Simulation summary

According to DFT (LDA), Al2GaSe3 in C2/m has a theoretical E_g^dir of 1.613 eV.

At the r2SCAN0 level, Ga4AlB3As8 in Pmm2 shows a theoretical E_g^dir of 1.849 eV.

According to hybrid DFT (HSE06), GaBN2 in P3m1 (biaxially strained by +1% in the (0001) plane) has a theoretical E_g^dir of 4.812 eV and a hole effective mass (harmonic mean over directions) of 0.685 m0.

At the HISS level, InGa6Sb7 in R3 shows a theoretical E_g^dir of 0.946 eV and a hole effective mass (harmonic mean over directions) of 0.095 m0.

At the hybrid DFT (HSE06) level, Ba5As2OSe in P4/mmm (on the lattice of Ba5Sb2OSe) shows a theoretical E_g^dir of 1.316 eV, a G_Hill of 19.83 GPa, a Young's modulus (Voigt–Reuss–Hill average) of 48.19 GPa, a C11 of 63.04 GPa, a C12 of 9.70 GPa and a C13 of 14.82 GPa.

At the hybrid DFT (HSE06) level, Pb3O4 in Pbam (+1% uniaxial strain along [100], other dimensions held) shows a theoretical E_g^dir of 2.639 eV and a hole effective mass (harmonic mean over directions) of 0.730 m0.

At the M11 level, Au2HgSiS3Se in Cm (lattice parameters set to Ag2HgSiS3Se values) (remark: doubtful) shows a theoretical E_g^dir of 5.537 eV.

At the RS-DDH level, Mg2PN3 in Cmc21 (-2.4% uniaxial strain along [010]) shows a theoretical E_g^dir of 6.518 eV.

According to DFT (PBEsol), LaSeO in Cmce (lattice parameters set to LaSO values) has a theoretical E_g^dir of 1.397 eV.

At the HSE06+D3(BJ) level, C6H10S6 in C2 (P = 6 GPa) shows a theoretical E_g^dir of 2.311 eV.

At the HSE06+D3 level, C7H5IO2 in P21 shows a theoretical E_g^dir of 3.252 eV.

According to M08-SO, Zn4Te3S in Amm2 has a theoretical E_g^dir of 3.191 eV.